Simulation summary

| compound | symmetry | theory | remark | result |
|---|---|---|---|---|
| Zr2N2ICl | C2/m | r2SCAN+rVV10 | - | hole mass in the heaviest direction 46.99 mₑ; holes' distance to the next band at their edge 0.11 eV; electrons' least distance to the next band, among the states near their edge 1.04 eV; holes' least distance to the next band, among the states near their edge 0.08 eV; mean hole mass within the layers 0.75 mₑ |
| Na2CrSe2 | Ibam | r2SCAN+rVV10 | - | hole mass in the heaviest direction 6.98 mₑ; holes' distance to the next band at their edge 0.05 eV; electrons' least distance to the next band, among the states near their edge 0.03 eV; holes' least distance to the next band, among the states near their edge 0.00 eV |
| coesite (SiO2) | - | r2SCAN meta-GGA | - | hole mass in the heaviest direction 9.04 mₑ; holes' distance to the next band at their edge 0.08 eV; electrons' least distance to the next band, among the states near their edge 2.56 eV; holes' least distance to the next band, among the states near their edge 0.04 eV; distance from the electrons' edge to the other spin's 0.00 eV; distance from the holes' edge to the other spin's 0.00 eV |
| Li2CdGeO4 | Pmn21 | GGA-PBE | - | hole mass in the heaviest direction 18.07 mₑ; density-of-states mass of the holes 8.14 mₑ; holes' distance to the next band at their edge 0.00 eV; holes' least distance to the next band, among the states near their edge 0.00 eV |
| Tl3IBr2 | Cmcm | r2SCAN+rVV10 | or more | hole mass in the heaviest direction 50 mₑ |
| LuSeBr | Pmmn | r2SCAN+D4 | or more | hole mass in the heaviest direction 50 mₑ |
| Li7AuN2 | Cmmm | r2SCAN+rVV10 | - | hole mass in the heaviest direction 0.79 mₑ; holes' distance to the next band at their edge 0.23 eV; electrons' least distance to the next band, among the states near their edge 1.94 eV; holes' least distance to the next band, among the states near their edge 0.14 eV; mean mass of the heavier carrier 0.27 mₑ; contrast between the electrons' and the holes' directions 1.8 |
| Zn3Te2I2 | Pmn21 | r2SCAN+D4 | or more | hole mass in the heaviest direction 50 mₑ |
| Mn2SbBr | R-3m | r2SCAN+rVV10 | - | hole mass in the heaviest direction 3.28 mₑ; holes' distance to the next band at their edge 0.00 eV; electrons' least distance to the next band, among the states near their edge 0.49 eV; holes' least distance to the next band, among the states near their edge 0.00 eV |
| PtSe2 | P63mc | r2SCAN+rVV10 | - | hole mass in the heaviest direction 1.58 mₑ; holes' distance to the next band at their edge 0.87 eV; electrons' least distance to the next band, among the states near their edge 1.09 eV; holes' least distance to the next band, among the states near their edge 0.56 eV; complexity factor of the holes 2.7 |
| HgZn3Se4 | I-42m | r2SCAN meta-GGA | - | hole mass in the heaviest direction 0.67 mₑ; density-of-states mass of the holes 1.33 mₑ; holes' distance to the next band at their edge 0.00 eV; holes' least distance to the next band, among the states near their edge 0.00 eV |
| CaMg4SiSb2 | R-3m | r2SCAN meta-GGA | - | hole mass in the heaviest direction 0.64 mₑ; density-of-states mass of the holes 0.68 mₑ; holes' distance to the next band at their edge 0.05 eV; holes' least distance to the next band, among the states near their edge 0.00 eV; complexity factor of the electrons 5.7 |